an N dangling bond (backed by three Ga) near the interface of Si3N4 on the polar faces of GaN, 1.0 Å into the GaN from interface 2, the N face, (000-1), of GaN against Si3N4, total charge 0, reaction: N• + H2 → N-H + H by RPBE (remark: one path at one site in one model; not checked against measurements) → reaction energy from isolated reactants to isolated products 0.82 eV